Within HSE06 + SOC, the junction between HgxCd1−xSe (x = 0.375) and HgxCd1−xSe (x = 0.0625) (substrate: GaSb(001)) is found to have an electron barrier from Hg0.375Cd0.625Se into Hg0.0625Cd0.9375Se of 0.370 eV, a hole barrier from Hg0.375Cd0.625Se into Hg0.0625Cd0.9375Se of 0.186 eV, a calculated energy gap of Hg0.375Cd0.625Se of 0.705 eV and a calculated energy gap of Hg0.0625Cd0.9375Se of 1.260 eV.

a crystalline Mo gate electrode on HfSiO4, interfacial oxygen 2 nm⁻² was studied in r2SCAN (remark: a learned potential made the glass), where its work function of the separated electrode equals 4.756 eV and its work of separation W_sep without relaxation equals 1.104 J m⁻².